{"formula": "wurtzite indium(III) antimonide", "case": "+2.4% equibiaxial strain in (11-20)", "xc": "GGA-PBE", "E_strained − E_unstrained [meV atom⁻¹]": 8.169, "direction-averaged in-plane stress σ_ip (positive for tension) [GPa]": 1.716}
{"formula": "BaH2", "sg": "Pnma", "case": "-1.2% uniaxial strain along [100]", "xc": "GGA-PBEsol", "E_strained − E_unstrained [meV atom⁻¹]": 0.306, "uniaxial stress σ (positive in tension) [GPa]": -0.350}
{"formula": "ordered Ga0.75Al0.25N", "sg": "P3m1, No. 156", "case": "uniaxial strain ∥ [0001]: -1.6%", "xc": "GFN1-xTB (tight binding)", "E_strained − E_unstrained [meV atom⁻¹]": 1.807, "uniaxial stress σ (positive in tension) [GPa]": -2.838}
{"formula": "Ag2NiSn", "sg": "P4/nmm, No. 129", "case": "+3% equibiaxial strain in (110)", "xc": "GGA-PBE", "remark": "doubtful", "E_strained − E_unstrained [meV atom⁻¹]": 9.296}
{"formula": "ordered W0.5Mo0.5SeTe", "sg": "P3m1, No. 156", "case": "ε = -2.4% along [1-100], all other strain components zero", "xc": "PBE+D3(BJ)", "E_strained − E_unstrained [meV atom⁻¹]": 6.923, "uniaxial stress σ (positive in tension) [GPa]": -4.324}
{"formula": "GeBr4 (germanium(IV) bromide)", "sg": "P-43m, No. 215", "case": "+4.5% equibiaxial strain in (001), other strain components zero", "xc": "LDA", "E_strained − E_unstrained [meV atom⁻¹]": 5.183, "direction-averaged in-plane stress σ_ip (positive for tension) [GPa]": 0.486}
{"formula": "ordered CdSe0.625Te0.375", "sg": "P3m1, No. 156", "case": "-1% equibiaxial strain in (0001)", "xc": "PET-OMat-S (machine-learned potential)", "E_strained − E_unstrained [meV atom⁻¹]": 1.452, "direction-averaged in-plane stress σ_ip (positive for tension) [GPa]": -0.718}
{"formula": "tetragonal lead titanium oxide", "case": "-1% equibiaxial strain in (001)", "xc": "PET-OMat-S (machine-learned potential)", "E_strained − E_unstrained [meV atom⁻¹]": 1.464, "direction-averaged in-plane stress σ_ip (positive for tension) [GPa]": -1.674}